Computed values

formula  symmetry  system  theory  remark  isotropic hyperfine interaction with the ²⁹Si nucleus [MHz]  A_dip(²⁹Si) (A∥ = A_iso + 2A_dip) [MHz]
β-SiC  -  Mg incorporated on the Si sublattice (MgSi), 3C polytype, charge -1, spin 1/2, about C3v symmetry, nucleus: Si with 4 C at 1.86 to 1.89 Å, 1.86 Å from the atom with the most spin, mean of 3 alike  r2SCAN on HSE06 geometries  the isotropic part lacks core polarization  24.9  0.66
diamond cubic Si  Fd-3m  C on Si's site next to Te on Si's site, charge +1, spin 1/2, about C3v symmetry, nucleus: Si with 4 Si at 2.36 Å, 9.24 Å from the atom with the most spin, mean of 3 alike  PBEsol on HSE06 geometries  sensitive to the k-mesh; the isotropic part lacks core polarization  -4.24  0.17